Calculated properties

According to PBE, monoclinic HfGeSi2O8 (Pm, no. 6) has a Hf-site bond length averaged over the 6 nearest neighbours of 2.051 Å.

At the rev-vdW-DF2 level, HfPdSe4 (P2/m) shows a Hf-site bond length averaged over the 6 nearest neighbours of 2.667 Å.

According to PBE, Li2HfO3 (C2/c) has a Hf-site bond length averaged over the 6 nearest neighbours of 2.090 Å.

At the PBE level, monoclinic HfSe2O6 (P21/c, no. 14) shows a Hf-site bond length averaged over the 6 nearest neighbours of 2.086 Å.